Computed values

With HISS, we obtain for an O vacancy with added H near the interface of SiO2 on Si0.75Ge0.25(110) strained to Si (0.3 Å into the amorphous SiO2 from interface 1) (remark: one site in one model; not checked against measurements) a passivation energy ΔE_pass w.r.t. molecular H2 at EF − E_VBM = Eg/2 in Si0.75Ge0.25 (< 0 if exothermic) of 0.75 eV.
Calculations on C on Si's site with added H near the interface of pseudomorphic Si0.75Ge0.25 on Si(001) (3.4 Å into the Si0.75Ge0.25 from interface 1) with HSE (remark: one site in one model; not checked against measurements) yield a passivation energy ΔE_pass w.r.t. molecular H2 at EF − E_VBM = Eg/2 in Si0.75Ge0.25 (< 0 if exothermic) of 0.56 eV.
With HSE, we obtain for H-decorated Au_Si near the (001) Si–SiO2 interface (3.6 Å into the Si from interface 1) (remark: one site in one model; not checked against measurements) a passivation reaction energy ΔEr (products minus reactants, H2 molecules as the atom reservoir, EF at mid-gap of Si) of -0.13 eV.
Calculations on B on Si's site with added H near the interface of nitrided SiO2 on 4H-SiC(11-20) (1.9 Å into the 4H-SiC from interface 1) with HISS (remark: one site in one model; not checked against measurements) yield a ΔEr for passivation at EF = (Ec + Ev)/2 of 4H-SiC (atoms exchanged with H2 molecules, negative = exothermic) of -1.08 eV.
With HISS, we obtain for a trivalent germanium center (three Ge-Ge back bonds) plus added hydrogen near the (001) Ge/SiO2 boundary (1.0 Å into the Ge from interface 2) (remark: one site in one model; a lower structure may be missing; not checked against measurements) a passivation reaction energy ΔEr (products minus reactants, H2 molecules as the atom reservoir, EF at mid-gap of Ge) of -0.67 eV.
With HSE, we obtain for substitutional Si on an Al site with added H near the amorphous Al2O3/amorphous InGaZnO4 interface (0.9 Å into the amorphous Al2O3 from interface 1) (remark: one site in one model; the passivant doesn't stay bonded at the defect; not checked against measurements) a defect passivation energy, H2 molecule reference, mid-gap Fermi level of amorphous InGaZnO4 (negative = energy released) of -1.97 eV.
Calculations on an N vacancy with added 2 H near the interface of Al2O3 on GaN(0001) (1.5 Å into the GaN from interface 1, the Ga face, (0001), of GaN against Al2O3) with HISS (remark: one site in one model; the defect moves or rebonds away from this site; includes a wider rearrangement of the stack; the passivant doesn't stay bonded at the defect; its depth differs with its charge; not checked against measurements) yield a passivation energy ΔE_pass w.r.t. molecular H2 at EF − E_VBM = Eg/2 in GaN (< 0 if exothermic) of 0.88 eV.
With r²SCAN, we obtain for Si on Ga's site with added H near the interface of Si3N4 on the polar faces of GaN (3.3 Å into the GaN from interface 1, the Ga face, (0001), of GaN against Si3N4) (remark: one site in one model; the passivant doesn't stay bonded at the defect; not checked against measurements) a passivation energy ΔE_pass w.r.t. molecular H2 at EF − E_VBM = Eg/2 in GaN (< 0 if exothermic) of 0.71 eV.
With r²SCAN, we obtain for C on O's site with added H near the interface of amorphous Al2O3 on bixbyite In2O3(001) (0.4 Å into the amorphous Al2O3 from interface 1) (remark: one site in one model; includes a wider rearrangement of the stack; the passivant doesn't stay bonded at the defect; an unsure charge correction; not checked against measurements) a defect passivation energy for atom exchange with H2 molecules at a mid-gap Fermi level in bixbyite-type In2O3 (negative when exothermic) of -1.69 eV.
Calculations on the V_O + 2H defect close to the orthorhombic Hf0.5Zr0.5O2(100)/amorphous Al2O3 interface (0.7 Å into the amorphous Al2O3 from interface 1) with HISS (remark: one site in one model; a lower structure may be missing; not checked against measurements) yield a reaction energy for defect passivation by H2 molecules (negative for exothermic), Fermi level at gap centre of orthorhombic-phase Hf0.5Zr0.5O2 of -0.10 eV.
Calculations on substitutional Zn on an In site with added H near the amorphous HfO2/amorphous In2O3 interface (3.1 Å into the amorphous In2O3 from interface 1) with r²SCAN (remark: one site in one model; includes a wider rearrangement of the stack; its depth differs with its charge; not checked against measurements) yield a defect passivation energy, H2 molecule reference, mid-gap Fermi level of amorphous In2O3 (negative = energy released) of -2.53 eV.
With r²SCAN+rVV10, we obtain for an O dangling bond (backed by one Si) with added H near the interface of amorphous SiO2 on monolayer MoS2 (0.8 Å into the amorphous SiO2 from interface 2) (remark: one site in one model; a lower structure may be missing; the same calculation in HSE06 missed its lab check) a ΔE of passivation with a H2 molecular reference at EF = E_midgap(1L MoS2), negative = exothermic of -2.35 eV.
Calculations on a Si vacancy with added 3 H near the interface of Si3N4 on Si(001) (3.8 Å into the Si from interface 1) with r²SCAN (remark: one site in one model; the defect moves or rebonds away from this site; includes a wider rearrangement of the stack; its rebonding leaves an atom further out short of a bond; not checked against measurements) yield a passivation reaction energy ΔEr (products minus reactants, H2 molecules as the atom reservoir, EF at mid-gap of Si) of -1.95 eV.
Calculations on the Ge-Ge + 2H complex at a regular bond near the nitrided GeO2/Ge(001) interface (1.1 Å into the Ge from interface 2) with r²SCAN (remark: one site in one model; not checked against measurements) yield a passivation reaction energy ΔEr (products minus reactants, H2 molecules as the atom reservoir, EF at mid-gap of Ge) of 0.53 eV.
Calculations on B on Si's site with added H near the interface of Si4O5N2 on Si(001) (7.7 Å into the Si from interface 1) with HISS (remark: one site in one model; not checked against measurements) yield a passivation reaction energy ΔEr (products minus reactants, H2 molecules as the atom reservoir, EF at mid-gap of Si) of 0.31 eV.
With HSE, we obtain for H-decorated O vacancy near the interface of amorphous HfO2 on amorphous InGaZnO4 (6.3 Å into the amorphous InGaZnO4 from interface 1) (remark: one site in one model; a nearby site is lower; a lower state of another sort isn't counted; a lower structure may be missing; the passivant doesn't stay bonded at the defect; includes a wider rearrangement of the stack; its depth differs with its charge; not checked against measurements) a defect passivation energy, H2 molecule reference, mid-gap Fermi level of amorphous InGaZnO4 (negative = energy released) of -1.85 eV.
Calculations on B on Si's site with added H near the HfO2/SiO2/Si0.75Ge0.25(001) interface, with Si0.75Ge0.25 strained to Si (7.3 Å into the Si0.75Ge0.25 from interface 1, the upper (001) face of Si0.75Ge0.25 against SiO2) with HSE (remark: one site in one model; not checked against measurements) yield a passivation energy ΔE_pass w.r.t. molecular H2 at EF − E_VBM = Eg/2 in Si0.75Ge0.25 (< 0 if exothermic) of 0.67 eV.